Simulation summary

Within ωB97X-D3(BJ), gaseous Mo(CO)3(PMe3)⁺ (doublet, cation of: tricarbonyl(trimethylphosphine)molybdenum) is found to have a widest angle at molybdenum between Mo–C and Mo–P bonds of 89 degrees.

Within ωB97X-D3(BJ), gaseous Mo(CO)3(PH3)⁻ (doublet, anion of: tricarbonyl(phosphine)molybdenum) is found to have a widest angle at molybdenum between Mo–C and Mo–P bonds of 176 degrees.

Within ωB97X-D3(BJ), gaseous Mo(CO)5(PMe3) (name: pentacarbonyl(trimethylphosphine)molybdenum) is found to have a widest angle at molybdenum between Mo–C and Mo–P bonds of 178 degrees.